- lanthanum tantalate (#36): DFT (LDA) computed widest gap near the Fermi level 3.379 eV, computed gap between filled and empty levels 3.379 eV
- ZnWO4 (P2/c), Zr substituting for W, 1 in 8: BEEF-vdW computed widest gap near the Fermi level 2.882 eV, computed gap between filled and empty levels 0.000 eV